DFT results

Sn5Au4Rb (301) (I-4, No. 82) by DFT (r2SCAN) => surface energy 0.41 J/m²
Sn2Sr3O7 (001) (I4/mmm, No. 139) by DFT (r2SCAN) => surface energy 0.86 J/m²
scheelite-type HfSiO4 (I41/a), (103) surface by r2SCAN+rVV10 => surface energy 1.81 J/m²
HfPbO4 (120) (P2/c, No. 13) by r2SCAN+rVV10 => surface energy 1.47 J/m²
ScCu2Al (Fm-3m), (110) surface by r2SCAN+rVV10 => surface energy 1.80 J/m²
cubic K2SnCl6 (Fm-3m), (110) surface by r2SCAN+rVV10 => surface energy 0.19 J/m²
Zr2Hf (11-20) (P6/mmm, No. 191) by DFT (r2SCAN) => surface energy 1.96 J/m²
InAuSr (101) (Pnma, No. 62) by r2SCAN+rVV10 => surface energy 0.76 J/m²
AlGaTeSe (010) (Fmmm, No. 69), different surface termination by r2SCAN+D4 (remark: may be polar) => surface energy 0.58 J/m²
vacancy-ordered double perovskite TiK2Cl6 (110) by r2SCAN+rVV10 => surface energy 0.20 J/m²
NiW2B2 (112) (Immm, No. 71), spin-unpolarized by DFT (r2SCAN) => surface energy 3.16 J/m²
α-IrV (021) by r2SCAN+rVV10 => surface energy 3.28 J/m²
NaHf4Os3Au2 (P4/mmm), (001) surface by DFT (r2SCAN) => surface energy 0.64 J/m²
In2Ni (111) (Fm-3m, No. 225), spin-unpolarized by r2SCAN+rVV10 => surface energy 1.19 J/m²
Ga4YBa (10-12) (P6/mmm, No. 191) by DFT-PBE => surface energy 0.71 J/m²
AgSc3O (111) (Pm-3m, No. 221) by DFT (r2SCAN) => surface energy 1.56 J/m²
ZnCaSi (10-11) (P-6m2, No. 187) by DFT (r2SCAN) => surface energy 1.02 J/m²
RhCeSb (0001) (P6_3/mmc, No. 194) by r2SCAN+rVV10 (remark: perhaps lowered by a distortion) => surface energy 1.34 J/m²
FeTe2 (100) (Pa-3, No. 205) by r2SCAN+rVV10 => surface energy 0.51 J/m²
TaAlBa2O6 (110) (Fm-3m, No. 225) by DFT (r2SCAN) => surface energy 1.27 J/m²
PaLiO3 (210) (Pm-3m, No. 221), different surface termination by DFT (r2SCAN) (remark: perhaps lowered by a distortion) => surface energy 0.62 J/m²
rock-salt ScSb (100) by DFT-PBE => surface energy 0.53 J/m²
WC-type ZrTe (11-20) by r2SCAN+rVV10 => surface energy 1.34 J/m²
SrIr2B2 (I4/mmm), (001) surface, another cut by DFT-PBE => surface energy 1.09 J/m²
Ag2AcBa (10-1) (P2_1/m, No. 11) by DFT (r2SCAN) => surface energy 0.60 J/m²
Al2RaGe2 (201) (P4/nmm, No. 129) by DFT (r2SCAN) => surface energy 0.57 J/m²
Rh(HF2)3 (R-3), (01-12) surface by r2SCAN+rVV10 => surface energy 0.41 J/m²
Si3BC3P (P3m1), (0001) surface by DFT (r2SCAN) (remark: may be polar) => surface energy 3.21 J/m²
CsCl-type MgY (110) by DFT (r2SCAN) => surface energy 1.05 J/m²
SnGa4Ir5 (001) (I4mm, No. 107), different surface termination by DFT (r2SCAN) => surface energy 1.51 J/m²
Y3S7 (110) (Im-3m, No. 229), different surface termination by DFT (r2SCAN) => surface energy 0.19 J/m²
Rh3ScB2 (11-20) (P6/mmm, No. 191) by DFT (r2SCAN) => surface energy 2.01 J/m²